amorphous indium gallium oxide with an atomic In:Ga ratio of 3:1, O atom (neighbours In at 2.10 Å (which has 5 O), In at 2.16 Å (5 O), In at 2.22 Å (6 O); 3.62 Å from the defect) at an O vacancy holding one H (charge -1; as H on metal; the missing O was bonded to 3 In and 1 Ga; nearest metals In at 2.0 Å, Ga at 2.1 Å, In at 2.5 Å, In at 3.3 Å and In at 3.6 Å)
functional: HSE06 on r2SCAN geometries
remark: such values missed their lab check; a learned potential made the glass; it may ionize in a larger cell; metals trap two of the electrons, and in HSE06 such forms are almost never as stable as charge +1; includes a lasting rearrangement of the glass
quadrupole coupling C_Q of ¹⁷O: 3.00 MHz
field-gradient asymmetry η: 0.63

a-InGaZnO4 (cooling rate 270 K/ps), O atom (bonded to 2 In and 2 Zn; 2.78 Å from the defect) at an O vacancy (charge +2; the missing O was bonded to 1 In, 1 Ga and 2 Zn; nearest metals In at 2.4 Å, Zn at 2.4 Å, Ga at 2.6 Å, Zn at 3.0 Å and Zn at 3.2 Å)
functional: HSE06 on r2SCAN geometries
remark: such values missed their lab check; a learned potential made the glass
quadrupole coupling C_Q of ¹⁷O: 2.64 MHz

amorphous InGaZnO_x (In/Ga/Zn molar ratio 3/1/2), O atom (bonded to 2 In and 1 Ga; 3.52 Å from the defect) at an O vacancy (charge +2; the missing O was bonded to 1 In, 1 Ga and 2 Zn; nearest metals Ga at 1.9 Å, In at 2.4 Å, Zn at 2.4 Å, Zn at 2.9 Å and Zn at 3.0 Å)
functional: r2SCAN
remark: such values missed their lab check; a learned potential made the glass; includes a lasting rearrangement of the glass
quadrupole coupling C_Q of ¹⁷O: 5.22 MHz
field-gradient asymmetry η: 0.29

amorphous InGaZnO_x (In/Ga/Zn molar ratio 1/3/6), O atom (bonded to 1 In, 1 Ga and 1 Zn; 2.08 Å from the defect) at an O vacancy (charge +2; the missing O was bonded to 1 In, 1 Ga and 1 Zn; nearest metals Ga at 2.3 Å, Zn at 2.4 Å, In at 2.5 Å, Ga at 2.7 Å and Zn at 3.2 Å)
functional: LAK on r2SCAN geometries
remark: such values missed their lab check; a learned potential made the glass
quadrupole coupling C_Q of ¹⁷O: 4.86 MHz

amorphous indium gallium oxide with an atomic In:Ga ratio of 1:1, O atom (bonded to 1 In and 2 Ga; 2.82 Å from the defect) at interstitial H (charge -1; as a hydroxyl; nearest metals Ga at 2.4 Å, Ga at 2.5 Å, In at 2.7 Å, In at 2.7 Å and Ga at 2.7 Å)
functional: r2SCAN
remark: such values missed their lab check; a learned potential made the glass; metals trap two of the electrons, and in HSE06 such forms are almost never as stable as charge +1; includes a lasting rearrangement of the glass
quadrupole coupling C_Q of ¹⁷O: 5.42 MHz
field-gradient asymmetry η: 0.15

amorphous In-Zn oxide (In:Zn = 1:3), O atom (bonded to 1 In and 4 Zn at 2.00 to 2.35 Å), defect-free, quenched sample 4
functional: r2SCAN with semicore states
remark: such values missed their lab check; a learned potential made the glass
quadrupole coupling C_Q of ¹⁷O: 2.65 MHz

amorphous InGaZnO_x (In/Ga/Zn molar ratio 2/1/1), O atom (bonded to 1 In and 3 Zn; 3.10 Å from the defect) at interstitial H (charge -1; as a hydroxyl; nearest metals Zn at 2.5 Å, Zn at 2.6 Å, In at 2.6 Å, In at 2.8 Å and Ga at 2.8 Å)
functional: LAK on r2SCAN geometries
remark: such values missed their lab check; a learned potential made the glass; metals trap two of the electrons, and in HSE06 such forms are almost never as stable as charge +1; includes a lasting rearrangement of the glass; the sign means little, as η is near 1
quadrupole coupling C_Q of ¹⁷O: 1.35 MHz

amorphous InGaZnO_x (In/Ga/Zn molar ratio 1/1/2), O atom (bonded to 1 In, 1 Ga and 1 Zn; 3.86 Å from the defect) at an O vacancy holding one H (charge +1; as H on metal; the missing O was bonded to 1 In, 1 Ga and 1 Zn; nearest metals Ga at 1.6 Å, In at 2.1 Å, Zn at 2.4 Å, Zn at 3.2 Å and Zn at 3.3 Å)
functional: r2SCAN
remark: such values missed their lab check; a learned potential made the glass
quadrupole coupling C_Q of ¹⁷O: 4.23 MHz
field-gradient asymmetry η: 0.75

amorphous InGaZnO_x (In/Ga/Zn molar ratio 5/1/6), O atom (bonded to 2 In and 2 Zn; 3.70 Å from the defect) at interstitial H (charge +1; as a hydroxyl; nearest metals In at 2.6 Å, In at 2.6 Å, In at 2.7 Å, In at 2.8 Å and Zn at 3.5 Å)
functional: r2SCAN
remark: such values missed their lab check; a learned potential made the glass; includes a lasting rearrangement of the glass
quadrupole coupling C_Q of ¹⁷O: -1.78 MHz
field-gradient asymmetry η: 0.27

amorphous indium zinc oxide with an atomic In:Zn ratio of 5:1, O atom (bonded to 4 In at 2.17 to 2.29 Å), defect-free, melt-quenched sample 2
functional: r2SCAN with semicore states
remark: such values missed their lab check; a learned potential made the glass
quadrupole coupling C_Q of ¹⁷O: 2.70 MHz

amorphous In-Ga-Zn oxide (In:Ga:Zn = 5:1:3), O atom (bonded to 3 In; 3.06 Å from the defect) at an O vacancy (charge 0; the missing O was bonded to 3 In; nearest metals In at 2.0 Å, Zn at 2.2 Å, In at 2.4 Å, In at 2.5 Å and In at 2.9 Å)
functional: r2SCAN
remark: such values missed their lab check; a learned potential made the glass; the structure isn't a minimum in HSE06; it may ionize in a larger cell
quadrupole coupling C_Q of ¹⁷O: 3.76 MHz
field-gradient asymmetry η: 0.65

amorphous In-Ga-Zn oxide (In:Ga:Zn = 10:1:1), O atom (bonded to 4 In at 2.15 to 2.29 Å), defect-free, quenched sample 1
functional: r2SCAN with semicore states
remark: such values missed their lab check; a learned potential made the glass
quadrupole coupling C_Q of ¹⁷O: 1.17 MHz